Simulation summary

Crystal & System & Functional & Remark & Result \\
\hline
aq. reaction producing SiH(OH)₂(ONH₂) + SiH₄ from NH₂OH + SiH(OH)₂(SiH₃) & 1 molar in pure water, molecules treated as undissociated, explicit solvent omitted & LC-ωPBE-D3(BJ)/SMD//B3LYP-D4 & checked against only a few measurements & reaction free energy at 25 °C -102.8 kJ mol⁻¹ \\
aq. reaction producing SiH₃(OH) + TiCl(OH)(OSiH₃)₂ from HCl + Ti(OH)(OSiH₃)₃ & 1 molar in pure water, molecules treated as undissociated, explicit solvent omitted & ωB97M-V/SMD//B3LYP-D4 & checked against only a few measurements & reaction free energy at 25 °C -17.9 kJ mol⁻¹; ΔE_rxn (electronic) -21.8 kJ mol⁻¹ \\